formula  method  remark  E_th (thermochemical, 0 K) [eV]
gas-phase ion-pair formation e⁻ + SnCl2(NHMe2) → SnCl(NHMe2)⁺ + Cl⁻ + e⁻  PBE0-D3(BJ)//ωB97X-D3(BJ)  not checked against measurements  6.62